Simulation summary

Crystal  System  Theory  Remark  Stable charge with the Fermi level at the VBM of Al0.25Ga0.75N [e]  Stable charge with the Fermi level at the CBM of Al0.25Ga0.75N [e]
a Si dangling bond (backed by three N) with As in place of the Si near the interface of Si3N4 on the polar faces of Al0.25Ga0.75N  1.0 Å into the amorphous Si3N4 from interface 2, the N face, (000-1), of Al0.25Ga0.75N against Si3N4  TASK  one site in one model; shallow levels aren't counted; includes a wider rearrangement of the stack  1  -2
Ga_Si substitutional defect near the SiO2/Al0.25Ga0.75N interface, polar-face model  2.0 Å into the amorphous SiO2 from interface 2, the N face, (000-1), of Al0.25Ga0.75N against SiO2, at a site bonded to 1 N + 3 O  HSE06  one site in one model; shallow levels aren't counted  0.00  -1